Computed values

When a surface Cu atom (bonded to 8 Cu, and to Cl of the adsorbate; 0.1 Å above the adsorbate-free surface's top heavy atom; one of 4 alike) beside adsorbed atomic Cl on bare Cu(100) (coverage 0.99 per nm²) is calculated with r2SCAN+rVV10, the shortest Cu–Cu bond is 2.47 Å, the maximum bond distance r_max(Cu–Cu) is 2.58 Å and the Cu(surface)-Cl(adsorbate) bond distance is 2.45 Å.